Computed values

Hf [P63/mmc, hexagonal], interstitial Be diffusion; optB86b-vdW on r2SCAN geometries (remark: the same calculation in r2SCAN missed its lab check); energy of the highest saddle above the substitutional guest: 1.80 eV